{"formula": "Y3PtNi8", "sg": "Cm", "case": "neutral Y-on-Ni antisite (site 3 of 4), 36-atom cell, from the pure elements", "xc": "GGA-PBEsol", "remark": "doubtful: it relaxed to a cell whose proportions differ from the given one's by over 8%", "ΔEf [eV]": 1.50}
{"formula": "GaAuMg2Sr", "sg": "I4mm, No. 107", "case": "neutral Mg on the Ga site, supercell size: 25 atoms, reference: pure elements", "xc": "r²SCAN", "ΔEf [eV]": 0.93}
{"formula": "Sn5Ge2Si5", "sg": "P1, No. 1", "case": "neutral Si vacancy (next to 2 Ge, 1 Si and 1 Sn), supercell size: 24 atoms, reference: pure elements", "xc": "GGA-PBEsol", "remark": "doubtful", "ΔEf [eV]": 0.96}
{"formula": "Zr3MgN", "sg": "Pmmm, No. 47", "case": "neutral Zr on the Mg site, supercell size: 30 atoms, reference: pure elements", "xc": "HSE", "remark": "doubtful: it includes the strain energy of another functional's geometry", "ΔEf [eV]": 0.68}
{"formula": "Ba2Pd4ZnIn3", "sg": "C222", "case": "neutral Pd vacancy (site 2 of 3), 30-atom cell, from the pure elements", "xc": "r²SCAN", "ΔEf [eV]": 1.04}
{"formula": "YPt2Al", "sg": "R-3m", "case": "neutral Al-on-Pt antisite, 32-atom cell, from the pure elements", "xc": "GGA-PBEsol", "remark": "doubtful: the cell, or its vacuum, may be too small for this result", "ΔEf [eV]": 0.80}
{"formula": "NiTi2ZrSi4", "sg": "Pm, No. 6", "case": "neutral Ni vacancy, supercell size: 32 atoms, reference: pure elements", "xc": "SevenNet-0 (machine-learned potential)", "ΔEf [eV]": 1.42}
{"formula": "GaZr4PN2", "sg": "P-6m2, No. 187", "case": "neutral Ga on the N site, supercell size: 32 atoms, reference: pure elements", "xc": "r²SCAN+SOC", "ΔEf [eV]": 5.16}
{"formula": "PdMg2", "sg": "I4_1/amd, No. 141", "case": "neutral Pd vacancy, 48-atom supercell, Mg-rich conditions", "xc": "optB88-vdW", "remark": "doubtful: it includes the strain energy of another functional's geometry", "ΔEf [eV]": 0.32}
{"formula": "TiHf5C3N3", "sg": "P3m1, No. 156", "case": "neutral N vacancy (site 3 of 3), supercell size: 36 atoms, reference: pure elements", "xc": "mBEEF", "remark": "doubtful: it includes the strain energy of another functional's geometry", "ΔEf [eV]": 3.37}
{"formula": "Ga6InP7", "sg": "R3, No. 146", "case": "neutral P vacancy (site 3 of 3), supercell size: 28 atoms, reference: pure elements", "xc": "PBEsol+D3(BJ)", "remark": "doubtful: it includes the strain energy of another functional's geometry", "ΔEf [eV]": 3.25}
{"formula": "NpAl2", "sg": "Fd-3m", "case": "neutral Np vacancy, 24-atom cell, Np-rich", "xc": "LDA", "ΔEf [eV]": 1.04}